Calculated properties

compound  space group  case  measured  method  remark  result
intermetallic MgRu  P4/nmm, tetragonal  -  -  r2SCAN meta-GGA  -  V/N 16 Å³/atom
Sr3As8Te3  P2_1/m, monoclinic  -  -  r²SCAN+rVV10  -  ρ_calc 5.03 g/cm^3; energy above the convex hull of competing phases 34 meV per atom; cohesive energy of the solid 3.54 eV per atom
ScCuSb  F-43m  compare: mixture  -  RPBE against the same mixture relaxed again  -  RPBE energy relative to the mixture of competing phases 148 meV per atom
sodium cerium mercury fluoride Na2CeHgF8  P4/nmm, tetragonal  -  -  r2SCAN meta-GGA  -  compression modulus 63 GPa
BiAsO3  P21/c  -  -  optB86b-vdW  -  ρ_calc 7.32 g/cm^3; energy above the convex hull of competing phases -61 meV per atom
Sr3Sc2O5Te  P4/mmm, tetragonal  -  -  HSE06 hybrid DFT  -  calculated band gap E_g 3.2 eV
Ti2O  Fd-3m  -  -  r2SCAN meta-GGA  the magnetic order is undecided  highest magnetic moment on any atom 0.20 Bohr magnetons; magnetization 0.00 T; Fermi-level spin polarization magnitude 0.00 %; E(lowest non-FM order) − E(FM) -3 meV per magnetic atom
BiTa7V7ReO40  P1, triclinic  -  -  r²SCANh  -  calculated band gap E_g 3.4 eV
BaHfN2  Pna21  -  -  r2SCAN meta-GGA  -  r2SCAN high-frequency relative permittivity 5.62
Zn3(OH)2S2  Fdd2  Li on Zn's site  -  r²SCAN+rVV10, against HSE06's band edges  -  dopant acceptor ionisation energy from the valence-band edge 0.74 eV; deepest defect level measured from the nearest band edge 0.74 eV
copper molybdenum oxide Cu3Mo2O9  Pnma, orthorhombic  (001) surface plane  -  r2SCAN meta-GGA  -  γ_surf 0.4 J m⁻²
Ge2NF  I-42d, tetragonal  -  -  r2SCAN meta-GGA  -  net magnetic moment μ 0.0 μB per atom
intermetallic Lu5Pd2Cu2  I4/mmm, tetragonal  -  -  r2SCAN meta-GGA  -  E_f -0.5 eV per atom
hexagonal lanthana  -  -  La2O3 (C-form, Ia-3): optical gap = 5.6 eV (film, onset of strong absorption, UV absorption edge)  r2SCAN meta-GGA  -  calculated smallest direct band-gap energy E_g,dir 4.35 eV
intermetallic NiRu  Pmmn, orthorhombic  -  -  r2SCAN meta-GGA  the magnetic order is undecided  net magnetic moment μ 0.0 μB per atom
BaHfSbP  P4/nmm, tetragonal  -  -  r²SCAN+rVV10  -  ρ_calc 6.31 g/cm^3; energy above the convex hull of competing phases 178 meV per atom; cohesive energy of the solid 4.99 eV per atom; DOS(E_F) 0.13 per eV per atom